Calculated properties

Within constrained RPA (on r2SCAN's bands without spin), NiHf(BO3)2 (R-3, No. 148) (bands: r2scan) is found to have a cRPA Hubbard U for the frontier d bands of 4.5 eV, an intra-atomic exchange parameter J_cRPA for the frontier d states of 0.61 eV, a correlation strength U/W of the frontier d bands from constrained RPA of 10.06 and an energy needed to transfer an electron from one ion to another, normalized by its orbitals' broadening from hopping of 13.20.
Y2V2O7 (Fd-3m, No. 227) (bands: r2scan) was studied in constrained RPA (on r2SCAN's bands without spin), where its cRPA Hubbard U for the frontier d bands equals 3.4 eV, its intra-atomic exchange parameter J_cRPA for the frontier d states equals 0.44 eV, its correlation strength U/W of the frontier d bands from constrained RPA equals 2.55 and its energy needed to transfer an electron from one ion to another, normalized by its orbitals' broadening from hopping equals 2.39.